First-principles data

compound; symmetry; case; theory; remark; result
HgPb7Te8; Pmmm, no. 47; aluminum substitutional on lead (site 2 of 4), sublattice concentration 1/14; r²SCAN; -; "lattice constant a 4.540 Å; b lattice parameter 6.441 Å; lattice parameter c 18.38 Å; doped-site bond distance d_avg, averaged over the 6 nearest neighbours 2.907 Å; relative change in volume per atom -1.454 %"
Hf3Si; I4/mmm; (100) surface, 4.1 Å film; DFT-LDA; doubtful: it includes the strain energy of another functional's geometry; surface energy 2.01 J/m^2
InPt5; P-62m, no. 189; cobalt substitutional on platinum (next to 3 In and 9 Pt), 20% Co doping; r²SCAN; -; "D(E) averaged from about 0.4 eV below to about 0.4 eV above EF 0.767 states/eV per atom; spin polarization around the Fermi energy -38.43 %; net spin magnetisation per cell 2.215 μB; largest on-site spin moment 2.110 μB"
NiPdCo2; P-6m2, no. 187; (11-20)-oriented surface, d_slab = 5.1 Å; HSE; -; magnetic moment per atom 1.28 Bohr magnetons per atom
GaRbSbH; P3m1, no. 156; -; DFT-LDA; doubtful: it includes the strain energy of another functional's geometry; heat of formation -0.36 eV per atom
V2WB6; P6/mmm; (10-10) surface, 18.1 Å film; GGA-PBEsol; -; work function 5.36 eV
ZnY4N3; P63/mmc, no. 194; neutral nitrogen monovacancy (site 1 of 2), relative to the pure elements, supercell of 48 atoms; GGA-PBEsol; -; defect formation energy 3.82 eV
CoNbP; Pnma, no. 62; (010)-oriented surface, d_slab = 7.1 Å; HISS; doubtful: the gap is so narrow that the bands may be crossed or inverted; theoretical energy gap 0.05 eV
LaCaSi2; Cmcm, no. 63; (001)-oriented surface, d_slab = 6.6 Å; r²SCAN; -; "avg. NN distance rNN 2.690 Å; distance between the top and bottom atomic planes of the slab 5.194 Å; min. internuclear distance 2.368 Å"
AgNCO; P21/m; -; rev-vdW-DF2; -; bulk elastic modulus 18 GPa
GeAsSe; C2/m, no. 12; isolated sheet, 2 layers thick; r²SCAN+D3(BJ)-ATM; -; VBM depth below vacuum 4.94 eV
magnesium orthosilicate; Cmc21, no. 36; gallium substitutional on magnesium (6-fold site), sublattice concentration 1/12; r²SCAN; -; "net spin magnetisation per cell 1 μB; largest on-site spin moment 0.239 μB"
Nb3Ta5C2N2; P3m1, no. 156; neutral nitrogen monovacancy (next to 6 Ta), relative to the pure elements, supercell of 48 atoms; r²SCAN; -; defect formation energy 3.36 eV
SnSi5C2Ge4; P3m1, no. 156; neutral germanium monovacancy (site 2 of 4), supercell of 36 atoms; GGA-PBEsol; -; D(E) averaged from about 0.4 eV below to about 0.4 eV above EF 0.174 states/eV per atom
ZrMg2O4; C2/m, no. 12; (010)-oriented surface, d_slab = 5.0 Å; r²SCAN; -; EA 2.92 eV
BaAg3Sb2; C2/m; (110) surface, 8.8 Å film; HISS; doubtful: it includes the strain energy of another functional's geometry; surface energy 0.56 J/m^2